Calculated properties

Li2Mn2(SO4)3 (I-4)
functional: r2SCAN+U
formation energy per atom: -1.90 eV atom⁻¹

Ni3NaF12 (R-3)
functional: r2SCAN+U
density: 3.80 g cm⁻³

gadolinium oxytelluride (Gd2O2Te) (I4/mmm)
functional: r2SCAN
formation energy per atom: -3.19 eV atom⁻¹

LuThFe4 (F-43m)
functional: r2SCAN
formation energy per atom: 0.01 eV atom⁻¹

Cs2MnVO4 (I-4)
functional: r2SCAN+rVV10
V/N: 18.4 Å³ per atom

K2Tl2Ni3Cl10 (C2/m)
functional: r2SCAN+U
net spin moment: 0.00 Bohr magnetons per atom

CaLiH3 (R-3c)
functional: G0W0@r2SCAN
minimum direct G0W0 band gap (r2SCAN starting point): 4.63 eV
Eg,dir − Eg (G0W0 on r2SCAN): 0.05 eV

beta-LAH
functional: DD-RSH-CAM
computed Eg^dir − Eg (DD-RSH-CAM): 0.00 eV

GdEuO2Cl (C2/m)
functional: PBE
formation energy per atom: -3.05 eV atom⁻¹

CmHfTa3C5 (P6_3mc)
functional: r2SCAN
remark: the magnetic order is undecided
largest local moment: 6.33 Bohr magnetons
μ0M: 0.00 T
unsigned degree of spin polarisation at EF: 0.0 %
ferromagnetic stabilization energy relative to the lowest competing magnetic order: -2 meV per magnetic atom

Zr3Pt4Si4 (Immm)
functional: PBE
density: 10.69 g cm⁻³
formation energy ΔEcp relative to the most competing phases: 50 meV/atom
cohesive energy of the solid: 6.39 eV atom⁻¹
N(EF): 0.26 per eV per atom

PbGeTe2 (R3m)
functional: HSE06
computed minimum direct energy gap: 1.14 eV